Computed values

[r2SCAN] orthorhombic Rb2K2O(NO2)2 (Immm, #71): enthalpy of formation = -1.01 eV/atom
[r2SCAN] orthorhombic Hf2ZrIr2In3 (Amm2, #38): enthalpy of formation = -0.70 eV/atom
[r2SCAN] LiMn5CoP4 (Amm2): enthalpy of formation = -0.58 eV/atom
[r2SCAN] CaRu6As4 (P-6m2): enthalpy of formation = -0.40 eV/atom
[r2SCAN+rVV10] monoclinic Y6BiSb3Se2 (C2/m, #12): enthalpy of formation = -1.57 eV/atom
[r2SCAN] orthorhombic Cu3Cr4Se8 (Imm2, #44): enthalpy of formation = -0.64 eV/atom
[r2SCAN+rVV10] Ba2ZnAs2 (Cmc21): enthalpy of formation = -1.14 eV/atom
[r2SCAN] monoclinic Cr2SbS2 (P21/m, #11): enthalpy of formation = -0.64 eV/atom
[r2SCAN] trigonal Li3PuSb2 (P-3m1, #164): enthalpy of formation = -0.87 eV/atom
[r2SCAN] BiSc4N2S (P-6m2): enthalpy of formation = -1.70 eV/atom
[r2SCAN] orthorhombic Sr3IrZn (Pmmn, #59): enthalpy of formation = -0.21 eV/atom
[r2SCAN] orthorhombic ScTa3C4 (Cmmm, #65): enthalpy of formation = -0.81 eV/atom
[r2SCAN] La3RuGe2 (Pnma): enthalpy of formation = -0.78 eV/atom
[r2SCAN+rVV10] Ba2IrNSe (P4/mmm): enthalpy of formation = -1.30 eV/atom
[r2SCAN+U] rhombohedral Rb4NiF6 (R-3c, #167): enthalpy of formation = -2.78 eV/atom
[r2SCAN] tetragonal LaZnGeF (P4/nmm, #129): enthalpy of formation = -1.94 eV/atom